Calculated properties

crystal  functional  remark  result
single Ru adatom on Cu(100) with Co in a quarter of its top layer  r²SCAN+rVV10  not checked against measurements; the added element's arrangement is assumed  adatom migration barrier for hopping in the most favorable direction 1.048 eV; exchange diffusion barrier with a surface atom 0.927 eV
isolated Rh adatom on one pseudomorphic Rh layer grown on Ru(0001)  RPBE  not checked against measurements; the added element's arrangement is assumed  adatom migration barrier for hopping in the most favorable direction 0.152 eV